LaRhPdSbAs (P4/nmm), neutral C interstitial, 30-atom cell, from the pure elements / hybrid DFT (HSE06) (remark: doubtful: it includes the strain energy of another functional's geometry) / formation energy E_f 3.39 eV
ZrTeS4, Se substituting for S (next to 2 Te and 1 Zr) in a sheet, 1 in 48 / hybrid DFT (HSE06) (remark: doubtful: the cells may differ in a second way, such as a distortion that only some of them made, so their differences needn't come from the stated change) / calculated max. energy gap near EF 1.934 eV / calculated ε(lowest unoccupied) − ε(highest occupied) 1.934 eV
CuIn5 (I4/mcm, #140) / DFT (PBEsol) / lattice constant a 6.951 Å / c 11.32 Å
Ag2SnSbTe4 (P2/m, #10) / DFT (r2SCAN) / lattice constant a 7.410 Å / unit cell dimension b 4.307 Å / c 7.472 Å
Co3Si (Cmcm, #63), (0 0 1) face, 10.9 Å film / hybrid DFT (HSE06) (remark: doubtful: the cells may be in different spin or electronic states, so their differences needn't come from the stated change) / average DOS within approximately ±0.2 eV of the Fermi level 0.197 states/eV per atom / spin polarization ratio near the Fermi energy 51.68 % / maximum local spin moment 1.834 μ_B
MnPd3Ga2 (P4/mmm, #123), (1 1 0) face, 4.4 Å film / PBEsol+DMFT / largest persistent d-electron local moment in the paramagnet 4.096 μ_B / largest instantaneous d-shell moment m_inst 4.159 μ_B
Ba5As2 (P-1, #2), neutral Ba vacancy (4-fold site), 28-atom cell, As-rich / vdW-DF3-opt2 (remark: doubtful: it includes the strain energy of another functional's geometry) / formation energy E_f 0.20 eV
Pt5Pd3 (R-3m, #166), neutral Pd vacancy, 32-atom cell / DFT (r2SCAN) / average outward displacement of the defect's nearest neighbors -0.063 Å / largest host-atom relaxation distance 0.070 Å
Sb2STe2 (P2/m, #10) / HSE06+D3(BJ) / calculated energy band gap 0.20 eV
Cr3GaC (Cmcm, #63), (1 1 0) face, 10.9 Å film / BEEF-vdW (remark: doubtful) / work function Φ 4.03 eV
rhombohedral perovskite BiAlO3 / DFT (r2SCAN) / reflectivity R(λ = 589 nm) 17.62 % / real refractive index (589 nm) 2.447 / optical constant k at λ = 589 nm 0.000 / real refractive index (193 nm) 2.562 / optical constant k at λ = 193 nm 1.830 / strong-absorption onset (α = 10 μm⁻¹) 3.986 eV
Sc3RuCoAlGa3 (P-6) / MACE-MPA-0 (machine-learned potential) / elastic modulus C44 65.98 GPa / highest zone-center phonon frequency of the computed cell 283.6 cm⁻¹ / mixing enthalpy with respect to P-6 Sc3RuCoGa4 and P-6 Sc3RuCoAl4 30.43 meV atom⁻¹ / Poisson's ratio (Hill) 0.267 / longitudinal sound velocity vl (polycrystalline) 5.596 km s⁻¹ / polycrystalline transverse sound velocity 3.156 km s⁻¹